DFT results

The point defect As<sub>S</sub> (site 1 of 2) in ordered AgAlS<sub>1.5</sub>Te<sub>0.5</sub> [C2, monoclinic] (1 in 12) was studied in r2SCAN+rVV10 (remark: doubtful: it includes the strain energy of another functional's geometry), where its substitution energy equals 2.3 eV.

The point defect Ca<sub>Sr</sub> (16-fold site) in P<sub>2</sub>Pd<sub>5</sub>Sr<sub>2</sub> [P4/mmm, tetragonal] (1 in 8) was studied in r²SCAN, where its substitution energy equals -0.2 eV.

Within PBEsol, F substituting for B in NpB2C [R-3m] (1 in 12) is found to have a substitution energy of 1.3 eV.

Within rVV10, Ti substituting for Pb in alpha-PbO [P4/nmm] (1 in 16) is found to have a substitution energy of -2.4 eV.

The point defect Fe<sub>Co</sub> in Co<sub>2</sub>MgP<sub>2</sub> [I4/mmm, tetragonal] (1 in 10) was studied in r2SCAN+rVV10, where its substitution energy equals 0.3 eV.

The point defect Pb<sub>Al</sub> in fluorite-type purple plague (1 in 16) was studied in PBEsol, where its substitution energy equals 1.5 eV.

The point defect Ni<sub>Pt</sub> in Pd<sub>3</sub>PtSr<sub>2</sub> [R-3m, rhombohedral] (1 in 4) was studied in HSE06, where its substitution energy equals 1.6 eV.

Within LDA, the point defect In<sub>Cd</sub> (site 3 of 4) in ordered Mg<sub>0.125</sub>Cd<sub>0.5</sub>Zn<sub>0.375</sub>S [Pm, monoclinic] (1 in 8) (remark: doubtful: it includes the strain energy of another functional's geometry) is found to have a substitution energy of 0.8 eV.

Within HSE06, Ge substituting for Ga (next to 4 As) in In2Ga2As3Sb [Pmm2] (1 in 8) (remark: doubtful) is found to have a substitution energy of 1.6 eV.

Within HSE06, the point defect N<sub>B</sub> in B<sub>2</sub>GdRu<sub>3</sub> [P6/mmm, hexagonal] (1 in 12) is found to have a substitution energy of 1.2 eV.

Within r²SCAN, the point defect Hf<sub>Ag</sub> in chalcopyrite silver aluminum telluride (1 in 10) (remark: doubtful) is found to have a substitution energy of 2.4 eV.

The point defect S<sub>I</sub> in BrFILa [R3m, rhombohedral] (1 in 7) was studied in LDA (remark: doubtful: it includes the strain energy of another functional's geometry), where its substitution energy equals 2.5 eV.

The point defect Zn<sub>Cd</sub> in wurtzite cadmium telluride (1 in 18) was studied in r2SCAN+rVV10 (remark: doubtful: it includes the strain energy of another functional's geometry), where its substitution energy equals 0.0 eV.

Within SevenNet-l3i5 (machine-learned potential), the point defect Ag<sub>Al</sub> (next to 10 Al and 2 Mo) in Al<sub>5</sub>Mo [C2/c, monoclinic] (1 in 30) is found to have a substitution energy of 0.4 eV.

A bismuth-for-iridium substitution in α-lithium iridate (sublattice concentration 1/6) was studied in PBEsol, where its substitution energy equals -0.3 eV.

Within MACE-MPA-0 (machine-learned potential), Pt substituting for Ge (site 2 of 3) in CaGeO3 wollastonite [P-1] (1 in 6) is found to have a substitution energy of 5.8 eV.

The point defect C<sub>N</sub> (site 2 of 5) in AlN (aluminum nitride) [R3m, rhombohedral] (1 in 35) was studied in PBEsol+D4, where its substitution energy equals 5.2 eV.

Within r²SCAN, the point defect Sb<sub>Ti</sub> in AlNTi<sub>2</sub> MAX phase (1 in 16) is found to have a substitution energy of 4.7 eV.

The point defect Sn<sub>Ge</sub> (site 1 of 3) in Ca<sub>2</sub>Ge<sub>4</sub>Ir<sub>3</sub>Ni [C222, orthorhombic] (1 in 12) was studied in MS2 (remark: doubtful: it includes the strain energy of another functional's geometry), where its substitution energy equals 0.5 eV.

The point defect Sb<sub>Se</sub> in chalcopyrite silver aluminum selenide [I-42d, tetragonal] (1 in 16) was studied in r2SCAN+D4, where its substitution energy equals 2.3 eV.

The point defect In<sub>Hg</sub> (site 2 of 4) in Cd<sub>3</sub>Hg<sub>4</sub>STe<sub>6</sub> [P1, triclinic] (1 in 8) was studied in SevenNet-l3i5+D3(BJ) (machine-learned potential), where its substitution energy equals -0.4 eV.

Within r²SCAN, Sc substituting for Ti in TiNb3 [Fm-3m] (1 in 8) is found to have a substitution energy of 0.5 eV.

The point defect Ca<sub>Ba</sub> (site 2 of 2) in Ba<sub>3</sub>O<sub>9</sub>ScZr<sub>2</sub> [P-3m1, trigonal] (1 in 6) was studied in rev-vdW-DF2 (remark: doubtful: it includes the strain energy of another functional's geometry), where its substitution energy equals 0.8 eV.

Zn substituting for Al in Ni7Al [Fm-3m] (1 in 4) was studied in BEEF-vdW, where its substitution energy equals 1.1 eV.